At the r2SCAN on HSE06 geometries level, a nearest-neighbor H_i–v_Si pair in beta-SiC (3C polytype, charge 0, spin 3/2, about C3v symmetry, nucleus: C with 3 Si at 1.85 Å, with the most spin, mean of 3 alike) (remark: a state with opposed spins is lower; not HSE06's ground state; in a test radical the isotropic part was over 25% off the all-electron value) shows an isotropic ¹³C hyperfine coupling constant of 50.9 MHz and a ¹³C anisotropic hyperfine parameter b (A∥ = a + 2b) of 21.7 MHz.
According to r2SCAN+rVV10, AlF3 on the bare copper (111) surface (molecular adsorption, coverage 1.14 nm⁻²) has a deformation energy of the surface of 0.03 eV, a deformation energy of the adsorbate of 0.67 eV, an interaction energy of the deformed adsorbate and surface of -1.91 eV, a nonlocal dispersion contribution to the adsorption energy of -0.26 eV, a change in vibrational zero-point energy (ZPE) due to adsorption of 0.00 eV and a highest harmonic ν̃ of the adsorbate of 868 cm⁻¹.
According to rev-vdW-DF2, CHC adsorbed on the Si-terminated TiSi(210) surface (b < c < a) has a net Bader charge of the adsorbate of -2.01 e, a work function shift on adsorption at 1 adsorbate per 0.97 nm² of -0.08 eV and a highest unscaled harmonic adsorbate frequency ω_max of 3012 cm⁻¹.
At the r2SCAN+rVV10//rev-vdW-DF2 level, C54 TiSi2 in Fddd (remark: not checked against measurements) shows a harmonic ΔG of formation at 200 °C of -0.551 eV per atom, a harmonic ΔG of formation at 300 °C of -0.550 eV per atom and a harmonic ΔG of formation at 400 °C of -0.548 eV per atom.
According to PBEsol ΔSCF on r2SCAN+rVV10 geometries, a surface O atom (bonded to Si, and to Si of the adsorbate; 0.1 Å above the adsorbate-free surface's top heavy atom) beside the adsorbed product of the step O-H* + SiMe3(OEt) → O-SiMe2(OEt)* + CH4 on α-cristobalite SiO2(101) slab with single (Q3) silanols at a coverage of 4.9 nm⁻² (adsorbed at an areal density of 0.61/nm²) (remark: its lab check passed, but had no case like this; the product may have lower forms) has a binding energy E_b of the oxygen 1s level with respect to the vacuum level of the surface without adsorbates (calibrated to one measured line) of 537.96 eV and an O 1s binding energy shift relative to the substrate peak of 0.02 eV.
According to RPBE//rev-vdW-DF2, the reaction Pt(CH3)3(Cp)* + H* → Pt(CH3)2(Cp)* + CH4* on Si-terminated PtSi(011) (axes b < a < c) has a transition-state energy relative to the separately adsorbed reactants of 1.09 eV.
At the ωB97M-V//ωB97X-D3(BJ) level, the gas-phase abstraction Cu(iPr-amd) + H → Cu(CH3CH(CH2)NC(CH3)NCH(CH3)CH3) + H2 (iPr-amd: N,N'-diisopropylacetamidinate) (remark: this method missed its lab check on activation energies) shows a doublet TS enthalpy relative to isolated reactants (T = 298 K) of 14.4 kJ mol⁻¹.
According to r2SCAN meta-GGA, H hopping between interstitial positions in c-In2O3 (path: the lowest for long-range travel, charge +1) (remark: not checked against measurements) has a lowest principal value of the elastic dipole difference, saddle point minus orientation-averaged ground state (positive = expansive) of -1.5 eV, an intermediate principal value of the saddle-point elastic dipole tensor relative to the orientation-averaged ground state (positive = expansive) of 1.0 eV and a highest principal value of the activation elastic dipole tensor (saddle point minus orientation-averaged ground state, positive for expansion) of 5.1 eV.
At the ωB97M-V//PBE0-D3(BJ) level, the gas-phase reaction [SnBr2]2 → 2 SnBr2 shows a Δ_dissH(298 K) of 105.8 kJ mol⁻¹, a Δ_rG (298 K, 1 bar) of 54 kJ mol⁻¹, a Δ_rG (500 K, 1 bar) of 15 kJ mol⁻¹ and a Δ_rG (700 K, 1 bar) of -24 kJ mol⁻¹.
At the rev-vdW-DF2 level, an adlayer of AlF on Mo(110) (1.12 nm² cell) shows a work function at a coverage of 0.9 per nm² of 5.38 eV, a mean Bader charge per adsorbate at 0.9 per nm² of 0.32 e, a work function at a coverage of 7.1 per nm² of 4.80 eV, a mean Bader charge per adsorbate at 7.1 per nm² of 0.42 e, a work function at a coverage of 10.7 per nm² of 4.91 eV and a mean Bader charge per adsorbate at 10.7 per nm² of 0.39 e.
At the r2SCAN meta-GGA level, an O atom (bonded to 4 Zn; 2.79 Å from the defect) at an O vacancy holding two H (charge 0; as two H on metals; the missing O was bonded to 2 Ga and 1 Zn; nearest metals Ga at 1.7 Å, Zn at 1.9 Å, Ga at 2.9 Å, Zn at 3.4 Å and Zn at 3.6 Å) in amorphous GaZnO_x (Ga/Zn = 1/5) (remark: such values missed their lab check; a learned potential made the glass; includes a lasting rearrangement of the glass) shows an oxygen-17 quadrupolar coupling C_Q of -1.51 MHz and an EFG tensor asymmetry of 0.59.
At the DD-PBE0 on HSE06 geometries level, a nearest-neighbor H_i–v_B pair in h-BN (at the measured lattice, charge 0, spin 1, about C2v symmetry, nucleus: N with 1 H at 1.02 Å and 2 B at 1.42 Å, 2.76 Å from the atom with the most spin) shows a ¹⁴N isotropic hyperfine coupling constant of 6.71 MHz, a ¹⁴N anisotropic hyperfine constant b (A∥ = a + 2b) of 2.19 MHz, a C_Q(¹⁴N) of 1.82 MHz and an atomic spin population (Voronoi partitioning) of 0.058 electrons.
At the ωB97M-V//ωB97X-D3(BJ) level, gas-phase elimination of an atomic fluorine anion from GeF2Br2⁻ to leave GeFBr2 (remark: not checked against measurements) shows a D(0 K) of 3.84 eV.
At the r2SCAN on r2SCAN+rVV10 geometries level, a surface Ir atom (bonded to H and 9 Ir, and to Si of the adsorbate; 0.2 Å above the adsorbate-free surface's top heavy atom) beside reacted SiHMe3 (split into C3H9Si (on Ir) and H (on Ir)) on adsorbate-free Ir(111) (adsorbed at an areal density of 0.98/nm²) (remark: other products may be lower) shows a Q_Bader of Ir (ground state) of -0.47 e and a net Bader charge of the core-ionized iridium atom, core-hole charge included of -0.58 e.
At the HSE06 on r2SCAN geometries level, a Zn atom (bonded to 4 O; 2.72 Å from the defect) at interstitial H (charge -1; as H on metal; nearest metals Ga at 1.6 Å, Zn at 2.1 Å, Ga at 2.6 Å, Zn at 2.7 Å and Ga at 3.1 Å) in amorphous 1:1:2 indium-gallium-zinc oxide (remark: such values missed their lab check; a learned potential made the glass; usually not the lowest form at this charge) shows a ⁶⁷Zn NMR quadrupolar coupling parameter C_Q of 24.0 MHz.
At the HSE06 hybrid DFT level, an O vacancy (charge +1; the missing O was bonded to 3 In and 1 Ga; nearest metals In at 2.0 Å, In at 2.1 Å, In at 2.4 Å, Ga at 2.4 Å and Ga at 2.9 Å) in amorphous InGaZnO4 (remark: not checked against measurements; a learned potential made the glass) shows an energy of charge state q minus the mean energy of states q−1 and q+1 (q is never stable when positive) of 0.43 eV.